DFT (PBEsol) gives In2AlGaSe4 (P1) (remark: doubtful) a static dielectric constant of 26.8. r2SCAN meta-GGA predicts that Ga3GeCN3 (Pm) (at 1.5 GPa) has a static dielectric constant of 10.2. DFT (PBEsol) predicts that Ba3Sc2Cu2O5S2 (I4/mmm) ([001] axis strained uniaxially by -0.75%) has a static dielectric constant of 23.8. r2SCAN meta-GGA gives GaSbO4 (F-43m) a static dielectric constant of 5.5.